First-principles data

formula & symmetry & theory & volume from machine-learning force field relaxation without DFT refinement [Å3/atom] & formation energy of the structure optimised solely with a machine-learnt potential [eV per atom] & distance to the convex hull for the structure optimised solely with a machine-learnt potential [meV/atom] \\
\hline
triclinic LaAg$_{2}$KCl$_{6}$ & P-1 & a learned potential, which relaxed it where DFT didn't & 23.47 & -1.794 & 49 \\